Compound, Space group, System, Functional, Remark, Result
HfZrO4, Pc, "C on O's site next to W on Hf's site, an ordered alloy, in its lowest form at each charge", DFT-HSE06, not checked against measurements, "relaxation volume for q = -2, EF at the VBM 7.1 Å3; Ω_rel for q = -2 with EF at the conduction-band minimum 3.7 Å3; change in formation energy per unit tensile biaxial strain in the (001) plane for charge state -2 with the Fermi level at the valence band maximum -120 meV/%; slope of defect formation energy vs. tensile strain, uniaxial stress along [100], charge -2, Fermi level at the valence band edge -9 meV/%"
rock-salt TiN, Fm-3m, "Ni on Ti's site next to a vacancy of Ti, in the lowest form on its migration path", RPBE, not checked against measurements, Ω_rel -2.1 Å3
cubic Y2O3, Ia-3, "Ca on Y's site next to a vacancy of O, in its lowest form at each charge", DFT-HSE06, not checked against measurements, "relaxation volume for q = +1, EF at the VBM 3.7 Å3; Ω_rel for q = +1 with EF at the conduction-band minimum 8.4 Å3; minimum dE_f/dε over defect orientations for biaxial tensile strain in the (001) plane, q = +1, EF at the VBM -52 meV/%; maximum dE_f/dε over defect orientations for biaxial tensile strain in the (001) plane, q = +1, EF at the VBM -19 meV/%; minimum ∂E_form/∂ε over orientations, uniaxial tension along [110] with lateral relaxation, charge state +1, Fermi level at Ev -30 meV/%; max. dE_f/dε over orientations (uniaxial stress ∥ [110], tensile ε > 0, q = +1, EF = E_VBM) 2 meV/%"
4H-carborundum, -, "defect pair of a sulfur-for-carbon substitution and a scandium-for-silicon substitution, ground-state configuration in each charge state", DFT-HSE06, not checked against measurements, "relaxation volume for q = +1, EF at the VBM 17.9 Å3; Ω_rel for q = +1 with EF at the conduction-band minimum 18.2 Å3; change in formation energy per unit tensile biaxial strain in the (001) plane for charge state +1 with the Fermi level at the valence band maximum -656 meV/%; slope of defect formation energy vs. tensile strain, uniaxial stress along [100], charge +1, Fermi level at the valence band edge -260 meV/%"
beta-gallia, -, "defect pair of a calcium-for-gallium substitution and a zinc-for-gallium substitution, ground-state configuration in each charge state", DFT-HSE06, the pair may not be bound; not checked against measurements, "relaxation volume for q = -2, EF at the VBM 16.5 Å3; Ω_rel for q = -2 with EF at the conduction-band minimum 1.6 Å3; change in formation energy per unit tensile biaxial strain in the (001) plane for charge state -2 with the Fermi level at the valence band maximum -274 meV/%; slope of defect formation energy vs. tensile strain, uniaxial stress along [100], charge -2, Fermi level at the valence band edge -59 meV/%"
quartz (silicon dioxide), No. 154, "defect pair of a germanium-for-silicon substitution and a missing silicon atom, ground-state configuration in each charge state", DFT-r2SCAN, depends on the cell's size; not checked against measurements, "relaxation volume for q = -1, EF at the VBM -32.5 Å3; Ω_rel for q = -1 with EF at the conduction-band minimum -47.4 Å3"
alpha-Al2O3, R-3c, "interstitial C, in its lowest form at each charge", DFT-r2SCAN, not checked against measurements, "Ω_rel at q = 0 11.9 Å3; formation energy sensitivity to equibiaxial tensile strain in the (001) plane for the defect with charge 0, ∂E_form/∂ε -352 meV/%; lowest slope of formation energy vs. tensile strain among defect orientations, uniaxial stress along [100], charge 0 -169 meV/%; dE_f/dε for uniaxial stress ∥ [100] (ε > 0 in tension, q = 0, max. over orientations) -52 meV/%"
zinc-blende GaAs, F-43m, "Cu on Ga's site next to Se on As's site, in its lowest form at each charge", DFT-HSE06, -, "Ω_rel at q = 0 -2.6 Å3; lowest (most negative or least positive) strain derivative of the formation energy among defect orientations, (001) biaxial tension, q = 0 -20 meV/%; maximum dE_f/dε over defect orientations for biaxial tensile strain in the (001) plane, charge state 0 30 meV/%; lowest slope of formation energy vs. tensile strain among defect orientations, uniaxial stress along [110], charge 0 -21 meV/%; dE_f/dε for uniaxial stress ∥ [110] (ε > 0 in tension, q = 0, max. over orientations) 35 meV/%"
zirconium orthosilicate, No. 141, "defect pair of a phosphorus-for-silicon substitution and a missing oxygen atom, ground-state configuration in each charge state", DFT-r2SCAN, not checked against measurements, Ω_rel at q = 0 -0.8 Å3
c-boron nitride, -, "defect pair of a sulfur-for-nitrogen substitution and a missing boron atom, ground-state configuration in each charge state", DFT-HSE06, not checked against measurements, "relaxation volume for q = -2, EF at the VBM 8.9 Å3; Ω_rel for q = -2 with EF at the conduction-band minimum 7.9 Å3; change in formation energy per unit tensile biaxial strain in the (001) plane for charge state -2 with the Fermi level at the valence band maximum -351 meV/%; minimum ∂E_form/∂ε over orientations, uniaxial tension along [110] with lateral relaxation, charge state -2, Fermi level at Ev -232 meV/%; max. dE_f/dε over orientations (uniaxial stress ∥ [110], tensile ε > 0, q = -2, EF = E_VBM) -122 meV/%"
aluminium nitride, -, "defect pair of a beryllium-for-aluminum substitution and an oxygen-for-nitrogen substitution, ground-state configuration in each charge state", DFT-HSE06, not checked against measurements, "Ω_rel at q = 0 -4.1 Å3; formation energy sensitivity to equibiaxial tensile strain in the (001) plane for the defect with charge 0, ∂E_form/∂ε 53 meV/%; lowest slope of formation energy vs. tensile strain among defect orientations, uniaxial stress along [100], charge 0 0 meV/%; dE_f/dε for uniaxial stress ∥ [100] (ε > 0 in tension, q = 0, max. over orientations) 56 meV/%"
m-zirconium oxide, -, "defect pair of a tantalum-for-zirconium substitution and an yttrium-for-zirconium substitution, ground-state configuration in each charge state", DFT-HSE06, not checked against measurements, "relaxation volume for q = +1, EF at the VBM 3.1 Å3; Ω_rel for q = +1 with EF at the conduction-band minimum 2.5 Å3"
wurtzite GaN, P63mc, "B on Ga's site next to Be on Ga's site, in its lowest form at each charge", DFT-r2SCAN, the pair may not be bound; not checked against measurements, "relaxation volume for q = -1, EF at the VBM -19.8 Å3; Ω_rel for q = -1 with EF at the conduction-band minimum -25.5 Å3; change in formation energy per unit tensile biaxial strain in the (001) plane for charge state -1 with the Fermi level at the valence band maximum 419 meV/%; minimum ∂E_form/∂ε over orientations, uniaxial tension along [100] with lateral relaxation, charge state -1, Fermi level at Ev 135 meV/%; max. dE_f/dε over orientations (uniaxial stress ∥ [100], tensile ε > 0, q = -1, EF = E_VBM) 145 meV/%"
rutile stannic oxide, No. 136, "defect pair of a niobium-for-tin substitution and a zinc-for-tin substitution, ground-state configuration in each charge state", DFT-HSE06, not checked against measurements, "relaxation volume for q = +1, EF at the VBM 1.3 Å3; Ω_rel for q = +1 with EF at the conduction-band minimum 10.1 Å3"
tungsten mononitride, No. 221, "Cl trapped at a vacancy of N, chlorine with 4 W and 8 N in its coordination shell", DFT-r2SCAN, "rough, from a coarse k-mesh", Ω_rel 11.1 Å3
CuAu-I ordered InGaAs2, -, "defect pair of a tellurium-for-arsenic substitution and a zinc-for-gallium substitution, alloy with ordered site occupancies, energetically preferred defect structure taken separately for each charge", DFT-r2SCAN, not checked against measurements, "Ω_rel at q = 0 11.9 Å3; formation energy sensitivity to equibiaxial tensile strain in the (001) plane for the defect with charge 0, ∂E_form/∂ε -56 meV/%; strain coefficient of the formation energy (tension positive) for uniaxial loading along [100] of the tetragonal cell with free lateral relaxation, most negative or least positive over orientations, charge 0 -34 meV/%; maximum strain derivative of the defect formation energy over orientations, uniaxial tension along [100] of the tetragonal cell, charge state 0 -21 meV/%"
scandium trialuminide, No. 221, "Cu on Sc's site at the coherent twin boundary on (111), mirror twin", r2SCAN (VASP), -, "defect relaxation volume away from the fault, in the bulk-like region -5.5 Å3"
monoclinic hafnium dioxide, -, "defect pair of a tin-for-hafnium substitution and an yttrium-for-hafnium substitution, ground-state configuration in each charge state", HSEsol, not checked against measurements, Ω_rel at q = 0 8.6 Å3
pentatitanium trisilicide, No. 193, "boron interstitial, ground-state configuration, B adjacent to 6 Ti", DFT-r2SCAN, "rough, from a coarse k-mesh", Ω_rel 3.2 Å3
germanium, -, "defect pair of antimony on a lattice site and a lattice vacancy, ground-state configuration in each charge state", DFT-r2SCAN, -, "Ω_rel at q = 0 -8.4 Å3; lowest (most negative or least positive) strain derivative of the formation energy among defect orientations, (001) biaxial tension, q = 0 14 meV/%; maximum dE_f/dε over defect orientations for biaxial tensile strain in the (001) plane, charge state 0 119 meV/%; lowest slope of formation energy vs. tensile strain among defect orientations, uniaxial stress along [110], charge 0 -11 meV/%; dE_f/dε for uniaxial stress ∥ [110] (ε > 0 in tension, q = 0, max. over orientations) 116 meV/%"
wurtzite BeO, P63mc, "interstitial Cu, in the lowest form on its migration path", DFT-r2SCAN, a rival form or path lies close; not checked against measurements, Ω_rel at q = 0 18.6 Å3
zinc(II) selenide, -, "defect pair of a missing zinc atom and the hydrogen interstitial, ground-state configuration in each charge state", DD-r2SCAN, not checked against measurements, "relaxation volume for q = -1, EF at the VBM -6.0 Å3; Ω_rel for q = -1 with EF at the conduction-band minimum -17.2 Å3; change in formation energy per unit tensile biaxial strain in the (001) plane for charge state -1 with the Fermi level at the valence band maximum 21 meV/%; minimum ∂E_form/∂ε over orientations, uniaxial tension along [110] with lateral relaxation, charge state -1, Fermi level at Ev 4 meV/%; max. dE_f/dε over orientations (uniaxial stress ∥ [110], tensile ε > 0, q = -1, EF = E_VBM) 17 meV/%"
zinc-blende ZnS, No. 216, "defect pair of a silver-for-zinc substitution and an aluminum-for-zinc substitution, ground-state configuration in each charge state", DFT-r2SCAN, not checked against measurements, "Ω_rel at q = 0 7.9 Å3; lowest (most negative or least positive) strain derivative of the formation energy among defect orientations, (001) biaxial tension, q = 0 -35 meV/%; maximum dE_f/dε over defect orientations for biaxial tensile strain in the (001) plane, charge state 0 -29 meV/%; lowest slope of formation energy vs. tensile strain among defect orientations, uniaxial stress along [110], charge 0 -19 meV/%; dE_f/dε for uniaxial stress ∥ [110] (ε > 0 in tension, q = 0, max. over orientations) -14 meV/%"
C, Fd-3m, "Al on C's site next to Ge on C's site, in its lowest form at each charge", DFT-r2SCAN, the pair may not be bound, "relaxation volume for q = -1, EF at the VBM 21.2 Å3; Ω_rel for q = -1 with EF at the conduction-band minimum 20.3 Å3; change in formation energy per unit tensile biaxial strain in the (001) plane for charge state -1 with the Fermi level at the valence band maximum -1063 meV/%; minimum ∂E_form/∂ε over orientations, uniaxial tension along [110] with lateral relaxation, charge state -1, Fermi level at Ev -567 meV/%; max. dE_f/dε over orientations (uniaxial stress ∥ [110], tensile ε > 0, q = -1, EF = E_VBM) -483 meV/%"